{"compound": "V₂ReH", "space_group": "I4̄m2, No. 119", "method": "DFT-r2SCAN", "formation energy from the elements [eV atom⁻¹]": -0.3}
{"compound": "Ti₆W₃Hg", "space_group": "R3m, No. 160", "method": "r²SCAN+rVV10", "formation energy from the elements [eV atom⁻¹]": 0.0}
{"compound": "AgAuCl₂", "space_group": "R3̄m, No. 166", "method": "HSEsol", "formation energy from the elements [eV atom⁻¹]": -0.4}
{"compound": "SrGeSF", "space_group": "R3̄m, No. 166", "method": "r²SCAN+rVV10", "formation energy from the elements [eV atom⁻¹]": -2.2}
{"compound": "CoCrB₂O₆", "space_group": "C2/c, No. 15", "method": "r²SCAN+U", "formation energy from the elements [eV atom⁻¹]": -2.2}
{"compound": "Y2MnO5", "space_group": "C2/m", "method": "DFT-PBEsol", "formation energy from the elements [eV atom⁻¹]": -3.0}
{"compound": "2H-tungsten disulphide", "space_group": "P6₃/mmc, No. 194", "lab value": "formation enthalpy -259.41 kJ/mol (298 K)", "method": "r²SCAN+D4", "formation energy from the elements [eV atom⁻¹]": -0.9}
{"compound": "BaMg₂Bi₂", "space_group": "Pnma, No. 62", "method": "DFT-r2SCAN", "formation energy from the elements [eV atom⁻¹]": -0.8}
{"compound": "Sb₂Br₅Cl", "space_group": "P1, No. 1", "method": "r²SCAN+rVV10", "formation energy from the elements [eV atom⁻¹]": -0.7}
{"compound": "(NH4)4NbW3O12", "space_group": "I-4m2", "method": "DFT-r2SCAN", "formation energy from the elements [eV atom⁻¹]": -1.2}
{"compound": "Hg₃Ta₄O₁₂", "space_group": "R3, No. 146", "method": "DFT-r2SCAN", "formation energy from the elements [eV atom⁻¹]": -2.3}
{"compound": "ZnInAl3As4Se", "space_group": "Cm", "method": "DFT-HSE06", "formation energy from the elements [eV atom⁻¹]": -0.6}
{"compound": "Li₂BeSi₅", "space_group": "P2₁2₁2₁, No. 19", "method": "DFT-r2SCAN", "formation energy from the elements [eV atom⁻¹]": 0.0}
{"compound": "Li₂Ga₃AlAs₂Te₄", "space_group": "Cm, No. 8", "method": "DFT-r2SCAN", "formation energy from the elements [eV atom⁻¹]": -0.6}
{"compound": "ZrZnGa₄Al₁₀", "space_group": "P4/mmm, No. 123", "method": "DFT-r2SCAN", "formation energy from the elements [eV atom⁻¹]": -0.1}
{"compound": "In₃GaSe₄", "space_group": "P3m1, No. 156", "method": "DFT-r2SCAN", "formation energy from the elements [eV atom⁻¹]": -0.7}